Q: What does DFT-r2SCAN give for Na2LiOCl in P4/mmm, No. 123?
A: The computed smallest direct band-gap energy Eg,dir is 3.74 eV.